| formula | case | method | remark | result |
|---|---|---|---|---|
| clean TiN(100) surface | bis(acetylacetonato)dicarbonylruthenium adsorbed on a full inhibitor layer of butanethiol (bound by BuSH → C4H9S* + ½ H2; 5.6 per nm²), 1.78 nm² of surface per supercell | transition-state theory on optB88-vdW//r2SCAN+rVV10 | not checked against measurements; the reference layer relaxed to a lower form; with estimated vibrations | log10 of the rate coefficient for molecular desorption in s⁻¹ at 150 °C 12.3 |
| clean molybdenum (110) surface | reaction Si(OH)(OtBu)3 → Si(OH)(OtBu)2* + OtBu* (Si(OH)(OtBu)3 = tris(tert-butoxy)(hydroxy)silane) at a full inhibitor layer of butanethiol (bound by BuSH → C4H9S* + ½ H2; 5.9 per nm²), 1.54 nm² of surface per supercell | optB88-vdW//r2SCAN+rVV10 | not checked against measurements; a structure isn't fully relaxed; a surface atom is drawn up, over an unknown barrier; from a constrained structure, not a true saddle | TS energy relative to separated reactants 9.42 eV; Ea from the adsorbed state 10.31 eV; ΔETS, inhibited minus uninhibited surface, each at its best site 10.93 eV |
| clean copper (111) surface | reaction C6H9* + H2 → BuCCH + H* at a full inhibitor layer of 1-hexyne (bound by BuCCH → C6H9* + ½ H2; 6.1 per nm²), 1.48 nm² of surface per supercell | r2SCAN+rVV10 | this method missed its lab check on layers' densities and losses | ΔE_rxn (separated reactants → adsorbed products) -0.45 eV; reaction energy between isolated reactants and isolated products 1.37 eV; reaction energy between isolated reactants and isolated products, surface annealed 1.10 eV; reaction energy for desorption of the gaseous product 1.82 eV |
| clean tungsten (110) surface | reaction C3H4F3S* → C3H3F3 + SH* at a full inhibitor layer of CF3C2H4SH (bound by CF3C2H4SH → C3H4SF3* + ½ H2; 6.1 per nm²), 1.48 nm² of surface per supercell | r2SCAN+rVV10 | this method missed its lab check on layers' densities and losses; a lower path may exist; from a constrained structure, not a true saddle; the products lie above the transition state; the saddle may be that of another motion | energy barrier 1.14 eV |
| clean ruthenium (0001) surface | reaction Ru(tmm)(CO)3 → C7H5O3Ru* + H* (by C-H scission; Ru(tmm)(CO)3 = tricarbonyl(trimethylenemethane)ruthenium) at a full inhibitor layer of butyltrihydroxysilane (bound by Si(nBu)(OH)3 → SiC4H11O3* + ½ H2; 5.1 per nm²), less one molecule per cell,, 1.57 nm² of surface per supercell | optB88-vdW//r2SCAN+rVV10 | not checked against measurements; the reference layer relaxed to a lower form | ΔE_rxn (separated reactants → adsorbed products) 0.43 eV |
| hydroxylated m-ZrO2(-111) surface (4.5 bridging OH/nm²) | reaction [C4H8O]H* + MoCl5 → [C4H8O]MoCl4* + HCl at a full inhibitor layer of butanal (bound by butanal + H* → C4H9O*; 3.0 per nm²), less one molecule per cell,, supercell area 1.33 nm², p_gas = 10 Pa | transition-state theory on HSE06-D3(BJ)//r2SCAN+rVV10 | not checked against measurements; other bonds change too; with estimated vibrations | log10 of the net turnover frequency in s⁻¹ at 250 °C, neglecting competing reactions 4.1; log10 of the net turnover frequency in s⁻¹ at 400 °C, neglecting competing reactions 4.1; log10 of the net turnover frequency in s⁻¹ at 550 °C, neglecting competing reactions 4.0 |
| OH-terminated amorphous Al2O3 (7.2 OH nm⁻²) | reaction O-[C5H10F3Si]* + MoO2Cl2 → O-MoOCl2(O[C5H10F3Si])* at a full inhibitor layer of (dimethylamino)dimethyl(3,3,3-trifluoropropyl)silane (bound by SiMe2(C2H4CF3)(NMe2) + H* → SiC5H10F3* + C2H7N; 1.8 per nm²), supercell area 1.11 nm², p_gas = 10 Pa | transition-state theory on HSE06-D3(BJ)//r2SCAN+rVV10 | not checked against measurements; one patch of a glass that a learned potential made; the slab has a lower form; with estimated vibrations | log10 of the surface reaction rate constant relative to the adsorbed state, k in s⁻¹, T = 400 °C 2.0 |
| amorphous Si3N4 with 4.3×10¹⁴ cm⁻² NH2 and 4.3×10¹⁴ cm⁻² NH | bis(cyclopentadienyl)dihydridomolybdenum adsorbed on a full inhibitor layer of acetic acid (bound by AcOH + NH2* → C2H3O2* + NH3; 4.3 per nm²), less one molecule per cell,, 1.16 nm² of surface per supercell | ωB97M-V//r2SCAN+rVV10 | not checked against measurements; one patch of a glass that a learned potential made; the slab has a lower form | energy of molecular adsorption, with negative values meaning bound -1.01 eV |
| OH-terminated amorphous HfO2 (6.7 OH nm⁻²) | reaction O-[C4H12NSi]* + MoO2Cl2 → O-MoOCl2(O[C4H12NSi])* at a full inhibitor layer of bis(dimethylamino)dimethylsilane (bound by SiMe2(NMe2)2 + H* → SiC4H12N* + C2H7N; 1.7 per nm²), 1.19 nm² of surface per supercell | rev-vdW-DF2//r2SCAN+rVV10 | not checked against measurements; one patch of a glass that a learned potential made | ΔE_rxn (separated reactants → adsorbed products) -0.86 eV |
| OH-terminated amorphous SiO2 (4.1 OH nm⁻²) | reaction O-H* + GaCl3 → O-GaCl2* + HCl at a full inhibitor layer of (dimethylamino)trimethylsilane (bound by SiMe3(NMe2) + H* → SiC3H9* + C2H7N; 2.8 per nm²), less one molecule per cell,, supercell area 1.45 nm², p_gas = 10 Pa | transition-state theory on ωB97M-V//r2SCAN+rVV10 | not checked against measurements; one patch of a glass that a learned potential made; the slab has a lower form; with estimated vibrations | activation energy for reaction out of the adsorbed state from the Arrhenius equation at 250 °C 0.91 eV; log10 of the surface reaction rate constant relative to the adsorbed state, k in s⁻¹, T = 250 °C 4.4; log10 of the rate constant of the reverse reaction in s⁻¹ at 250 °C 8.7; Arrhenius activation energy for desorption of the gaseous product at 250 °C 0.33 eV; log10 k in s⁻¹ for the product desorption step at 250 °C 12.4; log10 of the reaction probability at 250 °C -2.6 |
| model native oxide of Cu: Cu2O(100), bridging OH coverage 5.6 per nm² | H2O adsorbed on a full inhibitor layer of ethanol (bound by EtOH + OH* → C2H5O* + H2O; 5.6 per nm²), supercell area 1.43 nm², p_gas = 10 Pa | transition-state theory on HSE06-D3(BJ)//r2SCAN+rVV10 | r2SCAN+rVV10 missed its lab check on layers' densities and losses | log10 of the fractional coverage of physisorbed or chemisorbed intact molecules in equilibrium with the gas at 250 °C, not counting reactions -10.7 |
| OH-terminated amorphous Ta2O5 (4.7 OH nm⁻²) | H2 adsorbed on a full inhibitor layer of ethanol (bound by EtOH + OH* → C2H5O* + H2O; 4.7 per nm²), 1.27 nm² of surface per supercell | transition-state theory on r2SCAN+rVV10 | this method missed its lab check on layers' densities and losses; one patch of a glass that a learned potential made; the slab has a lower form | log10 of the desorption prefactor of the molecularly adsorbed species in s⁻¹ at 250 °C 12.7; log10 of the rate coefficient for molecular desorption in s⁻¹ at 150 °C 12.8; log10 of the rate coefficient for molecular desorption in s⁻¹ at 250 °C 12.8; log10 of the rate coefficient for molecular desorption in s⁻¹ at 350 °C 12.8; log10 of the rate coefficient for molecular desorption in s⁻¹ at 450 °C 12.7 |
| clean platinum (111) surface | reaction HfCp(NMe2)3 → Hf(NMe2)3* + C5H5* (HfCp(NMe2)3 = (cyclopentadienyl)tris(dimethylamido)hafnium), 1.07 nm² of surface per supercell | RPBE//r2SCAN+rVV10 | not checked against measurements; its electronic state is in doubt | adsorbed-product state energy with respect to the isolated reactants (with annealing of the surface) 0.00 eV |